Calculated properties

Calculations on the etch step (*N)2(*NH)SiF + HF(g) → (*N)(*NH)SiF2 + *NH (HF breaking the Si-N back bond (to *N), with a neighbouring group of the surface as the proton's relay) on β-Si3N4(0001) surface with 6.0 NH2 and 6.0 NH groups per nm² (1.50 nm² cell) with transition-state theory on rev-vdW-DF2//r²SCAN+rVV10 (remark: r2SCAN+rVV10 missed its lab check on barriers) yield a log10 of the rate per vacant site in s⁻¹ for barrier crossing from the gas phase, 1 Torr and 250 °C of -11.1, a log10 of the rate per vacant site in s⁻¹ for barrier crossing from the gas phase, 1 Torr and 600 °C of -5.7, a log10 of the unimolecular rate constant in s⁻¹ at 25 °C, adsorbed state to transition state of -23.3, a log10 of the unimolecular rate constant in s⁻¹ at 250 °C, adsorbed state to transition state of -7.9 and a log10 of the unimolecular rate constant in s⁻¹ at 600 °C, adsorbed state to transition state of 0.3.